At the HSE06 level, the C-Lu pair (CO–LuHf) in monoclinic HfO2 (charge 0, spin 1/2, on the O site with 3 Hf at a mean 2.08 Å, about C1 symmetry, nucleus: Hf with 7 O at 2.04 to 2.24 Å, 3.14 Å from the atom with the most spin) shows a Voronoi spin population of the atom of 0.010 electrons, a l = 0 projected spin population in the atom's PAW sphere of 0.001 electrons, a site-projected net spin of p character (PAW sphere) of 0.001 electrons and an atomic d spin population ρd (PAW sphere) of 0.008 electrons. According to HSE06, the P-vacancy pair (PSi–VC) in 3C-SiC [#216] (3C polytype, charge 0, spin 1/2, about Cs symmetry, nucleus: Si with 4 C at 1.87 to 1.89 Å, 3.03 Å from the atom with the most spin) has a Voronoi spin population of the atom of 0.021 electrons, a l = 0 projected spin population in the atom's PAW sphere of 0.002 electrons, a site-projected net spin of p character (PAW sphere) of 0.007 electrons and an atomic d spin population ρd (PAW sphere) of 0.003 electrons.